First-principles data

Q: What does DFT-HSE06 give for Cu2Al3 (space group I4/mmm)?
A: The density of states within about 0.2 eV of the Fermi level is 0.304 states/eV per atom.

Task: estimate the AM05 result for BaPt2Zn2 (space group I4/mmm) (at 3 GPa).
Answer: density of states within about 0.2 eV of the Fermi level 0.374 states/eV per atom

Task: estimate the PBEsol+SOC result for Mn3Pb (space group Fm-3m) (remark: not the ground state).
Answer: density of states within about 0.2 eV of the Fermi level 1.372 states/eV per atom, largest spin moment on one atom 3.549 μB and largest orbital moment on one atom, in size 0.024 μB

Q: What does DFT-PBEsol give for SrIrSi (space group P4/nmm)?
A: The density of states within about 0.2 eV of the Fermi level is 0.527 states/eV per atom, the shear modulus (Hill average) is 38.18 GPa, the Young's modulus (Hill average) is 88.50 GPa, the elastic constant C11 is 174.3 GPa, the elastic constant C12 is 57.46 GPa and the elastic constant C13 is 19.68 GPa.